Simulation summary

With rev-vdW-DF2, we obtain for B2 NiGa in Pm-3m a near-Fermi-level density of states (DOS, window half-width ≈ 0.2 eV) of 0.439 states/eV per atom and an average Fermi velocity of 6.877 10⁵ m/s.

Calculations on NiRu in No. 221 with r2SCAN meta-GGA yield a mass per unit volume of 10.97 g/cm3, a mean distance to the closest neighbouring atom of 2.504 Å, an a-axis lattice constant of 2.892 Å and a mean distance between the ruthenium site and the 8 closest atoms of 2.504 Å.

With r2SCAN meta-GGA, we obtain for MgZn4SSe4 in No. 160 an atomic volume of 22.7 Å^3/atom.

Calculations on La2CuN3 in No. 71 with DFT-LDA yield a near-Fermi-level density of states (DOS, window half-width ≈ 0.2 eV) of 0.697 states/eV per atom and a highest spin moment of any atom of 0.070 μB.